Simulation summary

With LDA+U, we obtain for CrBa2O3F in #129 a max. atomic spin moment ms of 2.841 μB.
Calculations on an Ag atom occupying a Cu lattice site (site 2 of 3) in ZnCu3F8 in #8 (1 out of 9) with GGA-PBEsol yield a max. atomic spin moment ms of 0.767 μB.
With r²SCAN, we obtain for the (110) surface of GaZnFe4 in #12 (film 10.5 angstroms in thickness) (remark: doubtful: the result may have an error that comes from the set-up or the analysis) a max. atomic spin moment ms of 2.959 μB.
Calculations on the (100) surface of VHfO4 in #12 (film 18.1 angstroms in thickness) with r²SCAN+rVV10 yield a max. atomic spin moment ms of 0.784 μB.
Calculations on an Al atom occupying a Si lattice site (4-fold site) in Pt2PuSi2 in #67 (1 out of 12) with GGA-PBEsol (remark: not the ground state; doubtful: the result may have an error that comes from the set-up or the analysis) yield a max. atomic spin moment ms of 4.924 μB.
With PBEsol+U, we obtain for double perovskite ErNaCs2Cl6 a max. atomic spin moment ms of 2.939 μB.
Calculations on Bi2InFeO6 in R3 with GGA-PBEsol yield a max. atomic spin moment ms of 3.920 μB.
With r²SCAN, we obtain for neutral Ta on the Mo site (site 2 of 2) in TaMo2VS8 in #156 (36 atoms/cell) a max. atomic spin moment ms of 0.979 μB.
Calculations on the (10-10) surface of Al5Mn in #189 (film 4.0 angstroms in thickness) with HSE12s yield a max. atomic spin moment ms of 4.078 μB.
With HSE, we obtain for Ga4InCuO8 in #216 a max. atomic spin moment ms of 0.000 μB.
Calculations on a Cl atom occupying an O lattice site (4-fold site) in MoNa4N2O2 in #2 (1 out of 8) with GGA-PBEsol (remark: doubtful: differences from other cells or methods may come from unequal k-meshes, smearings or other settings) yield a max. atomic spin moment ms of 0.278 μB.
Calculations on LiHFeAsO5 in #2 with r²SCAN (remark: not the ground state) yield a max. atomic spin moment ms of 4.136 μB.
Calculations on BaSrRu2Te2O12 in C2 with DFT-LDA yield a max. atomic spin moment ms of 1.399 μB.
With HSE, we obtain for a Re atom occupying a Si lattice site in beta-cristobalite SiO2 in #122 (1 out of 16) (remark: doubtful: two programs disagree under PBEsol) a max. atomic spin moment ms of 0.544 μB.
With rVV10, we obtain for the neutral H interstitial in ThNAt in #129 (24 atoms/cell) (remark: doubtful: two programs disagree under rVV10) a max. atomic spin moment ms of 0.488 μB.
Calculations on melilite-type MnSr2Si2O7 with r²SCAN+rVV10 yield a max. atomic spin moment ms of 4.200 μB.